Simulation summary

[PW91] Ta₂O₅ (I4/mmm, tetragonal) (remark: doubtful: it includes the strain energy of another functional's geometry): enthalpy of formation = -2.76 eV per atom; vs expt.: Ta2O5 (phase not stated): formation enthalpy = -2100 kJ/mol (298 K)
[PET-OMAD-S (machine-learned potential)] ordered Sb₀.₅P₁.₅In (P6̄m2, hexagonal): isotropic shear modulus μ (Hill approximation) = 25.49 GPa, polycrystalline Young's modulus (Hill) = 68.63 GPa, stiffness matrix element C11 = 95.34 GPa, stiffness matrix element C12 = 61.38 GPa, stiffness matrix element C13 = 50.69 GPa, stiffness matrix element C33 = 166.4 GPa
[revPBE] β-CuCl: calculated band-gap energy = 0.57 eV; vs expt.: CuCl (zincblende, F-43m): band gap = 3.43 eV (direct, Gamma6-Gamma7)
[PBE+D3(BJ)] In₂GaSb₃ (P3m1, trigonal): stiffness matrix element C44 = 19.60 GPa